Q: What does r2SCAN give for a Rh-on-Zn substitution in zinc-blende ZnS (space group F-43m, no. 216) (remark: the spin is unsure)?
A: The Rh site-projected magnetic moment inside the PAW augmentation sphere, defect charge 0 is 1.90 μB and the Rh site-projected magnetic moment inside the PAW augmentation sphere, defect charge -1 is 1.42 μB.